DFT results

According to PET-MAD, the (110) surface of B2 ScRh (Pm-3m) has an adsorption energy of intact H<sub>2</sub> from a machine-learned potential, with geometries optimized by the same potential of -0.07 eV.